Within GGA-PBEsol, the Hf$_{2}$ZrVN$_{4}$(11$\bar{2}$0) surface in R3m, #160 (4.7 Å film) is found to have a computed E$_{g}$ of 0.00 eV.